DFT results

| crystal | space group | system | method | remark | result |
|---|---|---|---|---|---|
| ZrSn2F8 | C2/m | isolated sheet, 2-layer stack | DFT (LDA) | doubtful | hole effective mass m_h* harmonically averaged over directions 1.868 m_0 |
| AgCuBaO2 | C2/c | - | PBEsol+D3(BJ) | - | hole effective mass m_h* harmonically averaged over directions 0.699 m_0; formation energy referenced to the I41/amd phases of BaAg2O2 and BaCu2O2 -11.35 meV per atom |
| CdLi2SiS4 | I-4 | - | DFT-HSE06 | doubtful | hole effective mass m_h* harmonically averaged over directions 1.446 m_0 |
| SnZrHf4N8 | Amm2 | - | mBJ | - | hole effective mass m_h* harmonically averaged over directions 0.656 m_0 |
| GaAl3As3Bi | R3m | - | DFT-r2SCAN | - | hole effective mass m_h* harmonically averaged over directions 0.159 m_0; G_VRH 39.08 GPa; Young's modulus (Voigt–Reuss–Hill average) 97.68 GPa; elastic tensor component C11 123.3 GPa; elastic tensor component C12 38.91 GPa; elastic tensor component C13 32.34 GPa |
| ordered Ga0.2Al0.8P0.8As0.2 | Imm2 | - | TASK | - | hole effective mass m_h* harmonically averaged over directions 0.391 m_0 |
| Hg2MgCd5Te8 | Pm | - | HLE16 | - | hole effective mass m_h* harmonically averaged over directions 0.270 m_0 |
| InAg2BSe4 | I-4 | - | SCAN+rVV10 | - | hole effective mass m_h* harmonically averaged over directions 0.654 m_0 |
| ordered CaZn0.5Cd0.5As | P2/m | - | DFT-r2SCAN | - | hole effective mass m_h* harmonically averaged over directions 0.592 m_0 |
| Al2ScAg3O6 | C2/m | - | DFT (LDA) | doubtful | hole effective mass m_h* harmonically averaged over directions 2.455 m_0 |
| BiCaSe2Br | C2/m | - | DFT-PBEsol | - | hole effective mass m_h* harmonically averaged over directions 1.679 m_0 |
| InRuSc | I4mm | - | DFT-r2SCAN | doubtful: the gap is so narrow that the bands may be inverted | hole effective mass m_h* harmonically averaged over directions 0.368 m_0 |
| ordered In0.75Ga0.25Te0.25Se0.25S0.5 | Pm | - | DFT (LDA) | - | hole effective mass m_h* harmonically averaged over directions 0.359 m_0 |
| ordered Mg0.2Hg0.4Zn0.4Te | R3m | - | DFT-PBEsol | doubtful: the gap is so narrow that the bands may be inverted | hole effective mass m_h* harmonically averaged over directions 0.070 m_0 |
| iridium triiodide | C2/m | - | rVV10 | - | hole effective mass m_h* harmonically averaged over directions 1.349 m_0 |
| AlPSiS | P3m1 | isolated sheet, 3-layer stack | rVV10 | - | hole effective mass m_h* harmonically averaged over directions 4.616 m_0 |